DFT results

## TaAu (P4/mmm, tetragonal), in the TaPt lattice
r2SCAN results
phonon-limited resistivity at 300 K: 10.1 μΩ cm

## Ti3Ir2NiZnAl2 (Amm2, orthorhombic)
r2SCAN results
remark: doubtful
phonon-limited resistivity at 300 K: 161.4 μΩ cm

## BaAgGe (P-6m2, hexagonal)
r2SCAN results
remark: doubtful: two programs disagree under PBEsol
phonon-limited resistivity at 300 K: 54.7 μΩ cm

## Mg5Sc3 (I4/mmm, tetragonal)
r2SCAN results
phonon-limited resistivity at 300 K: 29.4 μΩ cm

## La2Ni2GaAs (P-6m2, hexagonal)
PBEsol results
phonon-limited resistivity at 300 K: 81.8 μΩ cm

## Mg4Al (I4/m)
PBEsol results
phonon-limited resistivity at 300 K: 5.7 μΩ cm

## WMoPt2 (I4/mmm, tetragonal), in the WMoRh2 lattice
PBEsol results
phonon-limited resistivity at 300 K: 25.5 μΩ cm

## Hf2WAl3 (R-3m, rhombohedral)
PBEsol results
phonon-limited resistivity at 300 K: 40.0 μΩ cm